With PBEsol at r²SCAN's lattice, we obtain for a nitrogen substitutional on oxygen paired with a phosphorus substitutional on silicon (NO–PSi) in low quartz (SiO2) (C1-symmetric defect with net charge 0) a P–N bond length at the defect of 1.527 Å.

With HSE06 at r²SCAN's lattice, we obtain for a magnesium substitutional on silicon paired with a phosphorus substitutional on silicon (MgSi–PSi) in β-Si3N4 (C1-symmetric defect with net charge 0) a shortest P–N bond length at the defect of 1.566 Å.

With HSE06 at r²SCAN's lattice, we obtain for a calcium substitutional on gallium paired with a phosphorus substitutional on nitrogen (CaGa–PN) in wurtzite GaN (C1-symmetric defect with net charge +1) a P–N bond length at the defect of 1.806 Å.